{"compound": "MoReS₂Te₂", "space_group": "P3m1, #156", "system": "(0001) biaxial strain, ε = +0.5%", "method": "PBE+D3(BJ)", "calculated bandgap energy [eV]": 0.00}
{"compound": "PtSn₄", "space_group": "Ccce, #68", "method": "r2SCAN", "density of states within about 0.4 eV of the Fermi energy [states/eV per atom]": 0.324}